{"formula": "antipolar orthorhombic O2Zr", "case": "(010) surface plane, terminated by O over Zr, O and O, from the bulk band edges", "xc": "r²SCAN", "ionization potential [eV]": 7.7}
{"formula": "tetragonal O3PbTi", "case": "(100) surface plane, terminated by TiO2 over PbO, from the bulk band edges", "observed": "O3PbTi (P4mm): ionisation energy 6.9 eV (valence band maximum relative to vacuum)", "xc": "HSE", "ionization potential [eV]": 5.8}
{"formula": "Ca2InRhO6", "sg": "P21/c", "case": "(001) surface, ending in O over Ca2O, from the bulk band edges", "xc": "r²SCAN", "ionization potential [eV]": 4.1}
{"formula": "FeS14Si2Y6", "sg": "P3, #143", "case": "(10-10) surface plane, terminated by S over S and Y, from the bulk band edges", "xc": "HSE", "ionization potential [eV]": 6.3}
{"formula": "calcium indium phosphide Ca3InP3", "sg": "Pnma, #62", "case": "(100) surface plane, terminated by a half-occupied layer of P over Ca, Ca, P, Ca, InP, InP, Ca, P, Ca, Ca and 2 P, from the bulk band edges", "xc": "r²SCAN", "ionization potential [eV]": 3.6}
{"formula": "Ba2SnS4", "sg": "Ama2", "case": "(100) surface, ending in half a plane of Ba over S, from the bulk band edges", "xc": "r2SCAN+rVV10", "ionization potential [eV]": 5.0}
{"formula": "inverse perovskite Ba3GeO", "sg": "Pnma, #62", "case": "(010) surface plane, terminated by a half-occupied layer of Ba over BaGe, from the bulk band edges", "xc": "r2SCAN+rVV10", "ionization potential [eV]": 2.2}
{"formula": "H8MnN4Na2", "sg": "P21/c, #14", "case": "(010) surface plane, terminated by a half-occupied layer of H over H, H, N, H, N, Na, H, Mn, N, NaH, H, N, H, H, N, H, NaH, N, Mn, H, Na, N, H, N, H, H, 2 H and H, from the bulk band edges", "xc": "r²SCAN", "ionization potential [eV]": 3.4}
{"formula": "silver magnesium indium selenide AgMg2InSe4", "sg": "I-42m, #121", "case": "(101) surface plane, terminated by a half-occupied layer of Ag over Se, from the bulk band edges", "xc": "r2SCAN+rVV10", "ionization potential [eV]": 6.0}
{"formula": "LaInO3", "sg": "P63cm", "case": "(10-10) surface, ending in O over LaInO, O and LaInO3, from the bulk band edges", "xc": "HSE", "ionization potential [eV]": 6.1}
{"formula": "rhombohedral F3Fe", "sg": "R-3c, #167", "case": "(10-14) surface plane, terminated by F over FeF, from the bulk band edges", "xc": "HSE", "ionization potential [eV]": 12.3}
{"formula": "barium indium oxide Ba2In2O5", "sg": "Pmm2, #25", "case": "(010) surface plane, terminated by a half-occupied layer of InO over O, from the bulk band edges", "xc": "r²SCAN", "ionization potential [eV]": 4.3}
{"formula": "AlCuSeTe", "sg": "Cc, #9", "case": "(110) surface plane, terminated by Se over Al, Se and Al, from the bulk band edges", "xc": "HSE", "ionization potential [eV]": 5.7}
{"formula": "B12BrCs3H12", "sg": "R-3m, #166", "case": "(01-12) surface plane, terminated by a half-occupied layer of Cs over 2 H, from the bulk band edges", "xc": "HSE", "ionization potential [eV]": 6.1}
{"formula": "clausthalite (PbSe)", "case": "(210) surface plane, terminated by PbSe over PbSe, from the bulk band edges", "xc": "HSE", "ionization potential [eV]": 4.6}
{"formula": "yttrium zirconium oxide Y6ZrO12", "sg": "R-3, #148", "case": "(21-31) surface plane, terminated by 3 O over O, from the bulk band edges", "xc": "HSE", "ionization potential [eV]": 6.3}